DFT results

Calculations on a Zn atom (bonded to 4 O; 3.72 Å from the defect) at an O vacancy holding one H (charge -1; as H on metal; the missing O was bonded to 2 In and 1 Ga; nearest metals Zn at 1.7 Å, In at 2.0 Å, In at 2.5 Å, Zn at 3.0 Å and Ga at 3.5 Å) in a-InGaZnO4 obtained at a quenching rate of 270 K ps⁻¹ with r2SCAN (remark: such values missed their lab check; a learned potential made the glass; it may ionize in a larger cell; metals trap two of the electrons, and in HSE06 such forms are almost never as stable as charge +1) yield a ⁶⁷Zn quadrupolar coupling constant C_Q of -19.4 MHz and an asymmetry parameter of the nuclear quadrupole interaction of 0.83.
With HSE06 on r²SCAN geometries, we obtain for a Zn atom (bonded to 4 O; 3.28 Å from the defect) at an O vacancy (charge 0; the missing O was bonded to 2 In and 2 Zn; nearest metals Zn at 1.7 Å, In at 2.2 Å, In at 2.6 Å, Zn at 3.0 Å and Ga at 3.1 Å) in amorphous oxide with a metal composition of In:Ga:Zn = 1:1:2 (remark: such values missed their lab check; a learned potential made the glass) a ⁶⁷Zn quadrupolar coupling constant C_Q of -14.6 MHz.